Within r2SCAN, In2ZnGeO6 (R-3) (on the lattice of ZnIn2SiO6) is found to have a mean nearest-neighbor separation of 1.924 Å and a mean Ge-site bond distance (CN = 6) of 1.868 Å.
Zn3LaCd2 (P6/mmm) (on the lattice of Mg2LaZn3) was studied in r2SCAN, where its mean nearest-neighbor separation equals 2.835 Å and its mean Cd-site bond distance (CN = 6) equals 2.751 Å.
Cu2Nb (Immm) (on the lattice of NbPd2) was studied in r2SCAN, where its mean nearest-neighbor separation equals 2.747 Å and its mean Cu-site bond distance (CN = 12) equals 2.799 Å.
Within r2SCAN, RbCsH2Br4 (I422) (on the lattice of CsRbH2Cl4) is found to have a mean nearest-neighbor separation of 2.133 Å and an average first-shell bond length around the Br site of 1.687 Å.
Within r2SCAN, CdCu2GeS4 (I-4) (on the lattice of Cu2ZnGeS4) is found to have a mean nearest-neighbor separation of 2.260 Å and a mean Cd-site bond distance (CN = 4) of 2.465 Å.
Ba5In (P4/mmm) (+2.4% biaxial strain in the (100) plane, other dimensions held) was studied in r2SCAN, where its mean nearest-neighbor separation equals 4.022 Å, its min. Ba–1NN distance equals 3.697 Å and its largest Ba–ligand distance in the first coordination shell equals 4.873 Å.
Within PBEsol, AlGa2N2As (Cm) (on the lattice of Ga2AlN2P) is found to have a mean nearest-neighbor separation of 1.992 Å and a mean As-site bond distance (CN = 4) of 2.357 Å.
Within r2SCAN, PbNiCu2O4 (P2/m) (on the lattice of Cu2NiSnO4) is found to have a mean nearest-neighbor separation of 1.864 Å and a mean Pb-site bond distance (CN = 6) of 2.161 Å.
Within r2SCAN, InAuTe2 (P1) (+1.6% biaxial strain in the (001) plane, other dimensions held) is found to have a mean nearest-neighbor separation of 2.695 Å, a min. In–1NN distance of 2.830 Å and a largest In–ligand distance in the first coordination shell of 2.976 Å.
TaHfCN (Pmma) (on the lattice of HfZrCN) was studied in r2SCAN, where its mean nearest-neighbor separation equals 2.245 Å and its mean Ta-site bond distance (CN = 6) equals 2.310 Å.
GaIrMn (I4mm) (on the lattice of MnCoGa) was studied in PBEsol, where its mean nearest-neighbor separation equals 2.483 Å and its mean Ir-site bond distance (CN = 14) equals 2.684 Å.
Within r2SCAN, NiAl7 (Fm-3m) (on the lattice of TiAl7) is found to have a mean nearest-neighbor separation of 2.821 Å and a mean Ni-site bond distance (CN = 12) of 2.821 Å.
Within r2SCAN, InAl2P2Sb (Imm2) (on the lattice of InAl2P2As) is found to have a mean nearest-neighbor separation of 2.389 Å and a mean Sb-site bond distance (CN = 4) of 2.643 Å.
Within r2SCAN, BiCd6Ba2Sb (Amm2) (on the lattice of Ba2In6BiSb) is found to have a mean nearest-neighbor separation of 3.115 Å and an average first-shell bond length around the Cd site of 3.193 Å.
Within r2SCAN, Mg2Zr3 (R-3m) (on the lattice of Ti3Mg2) is found to have a mean nearest-neighbor separation of 2.781 Å and a mean Zr-site bond distance (CN = 8) of 2.952 Å.
CaLa2Mg (P4/mmm) (on the lattice of CaLa2Zn) was studied in PBEsol, where its mean nearest-neighbor separation equals 3.373 Å and its mean Mg-site bond distance (CN = 8) equals 3.285 Å.
AlBN2 (P-4m2) (+1.5% shear strain between [100] and [001]) was studied in r2SCAN, where its mean nearest-neighbor separation equals 1.688 Å, its min. B–1NN distance equals 1.636 Å and its largest B–ligand distance in the first coordination shell equals 1.663 Å.
Within r2SCAN, InGa3Al2As6 (Pmm2) (on the lattice of InGa3Al2P6) is found to have a mean nearest-neighbor separation of 2.380 Å and a mean As-site bond distance (CN = 4) of 2.399 Å.
RuWMo4 (P4/mmm) (on the lattice of Ta4WRu) was studied in r2SCAN, where its mean nearest-neighbor separation equals 2.776 Å and its mean Mo-site bond distance (CN = 14) equals 2.978 Å.
Within r2SCAN, TaIrGe (F-43m) (+2.4% biaxial strain in the (110) plane, other dimensions held) is found to have a mean nearest-neighbor separation of 2.622 Å, a min. Ta–1NN distance of 2.621 Å and a largest Ta–ligand distance in the first coordination shell of 2.647 Å.
VS (P-6m2) (on the lattice of TiS) was studied in r2SCAN, where its mean nearest-neighbor separation equals 2.477 Å and its mean V-site bond distance (CN = 6) equals 2.477 Å.
Within PBEsol, Hg2MgS3 (Immm) (on the lattice of MgCd2S3) is found to have a mean nearest-neighbor separation of 2.631 Å and a mean Hg-site bond distance (CN = 6) of 2.699 Å.
Within r2SCAN, TiSi3C4 (P3m1) (+2.4% uniaxial strain along [0001], other dimensions held) is found to have a mean nearest-neighbor separation of 1.921 Å, a min. C–1NN distance of 1.905 Å and a largest C–ligand distance in the first coordination shell of 2.125 Å.
TiTaSi2 (P2/m) (on the lattice of TiTaAl2) was studied in PBEsol, where its mean nearest-neighbor separation equals 2.814 Å and its mean Si-site bond distance (CN = 12) equals 2.861 Å.